DFT results

When the neutral Mg vacancy (V_Mg) in Mg1 Mo1 Pd6 (P4/mmm) (simulation box of 32 atoms) is calculated with r2SCAN meta-GGA, the mean outward relaxation of the nearest neighbours around the defect is -0.017 Å and the displacement d_max of the most displaced host atom is 0.027 Å.
When a neutral Co-on-Zr antisite defect (Co_Zr) (14-fold site) in Co1 Se2 Zr6 (P31m) (simulation box of 27 atoms) is calculated with GGA-PBEsol, the N(E) within ~0.4 eV of EF is 0.759 states/eV per atom, the spin polarization near the Fermi level is -3.91 %, the total spin moment per cell is 0.596 μ_B and the highest spin magnetic moment among all atomic sites is 0.646 μ_B.
When the (110) surface of Sc2Au3Ag (P4mm) (9.9 Å film) is calculated with r2SCAN+SOC, the N(E) within ~0.2 eV of EF is 0.527 states/eV per atom.
We ran r2SCAN meta-GGA on Fe3 Hf4 Mn1 (P4/mmm) and found that its V/N is 15 Å³/atom.
When Ge1 Sc5 Te4 (I4/m) is calculated with HSE06 hybrid DFT (remark: doubtful: it includes the strain energy of another functional's geometry), the formation energy is -1.3 eV per atom.
When Sr5Cu3 (Fmmm) is calculated with vdW-DF, the N(E) within ~0.4 eV of EF is 0.679 states/eV per atom.
When a neutral Pd-on-Ge antisite defect (Pd_Ge) in Ge2 La1 Mn1 Pd1 (I-4m2) (simulation box of 25 atoms) is calculated with r2SCAN meta-GGA, the N(E) within ~0.4 eV of EF is 0.418 states/eV per atom, the spin polarization near the Fermi level is 11.63 %, the total spin moment per cell is 20.32 μ_B and the highest spin magnetic moment among all atomic sites is 4.071 μ_B.
When Co2 Cu3 Ni1 W2 (Fmmm) is calculated with HSEsol (remark: doubtful: it relaxed to a cell whose proportions differ from the given one's by over 8%), the calculated bandgap energy is 0.0 eV.